Calculated properties

1. the gas-phase reaction SiH3Cl → SiH2Cl + H: CCSD(T)//PBE0-D3(BJ) (remark: not checked against measurements) reaction enthalpy at 298 K 384.9 kJ/mol